DFT results

Compound, Space group, System, Theory, "Refractive index at 193 nm, if that lies below the direct gap", "Birefringence at 193 nm, if that lies below the direct gap"
Ca(OH)F, P213, "gap: HSE06, wavelength: 193, thickness: 500", "r²SCAN with independent particles and HSE06's gap, at 193 nm", 1.67, 0.000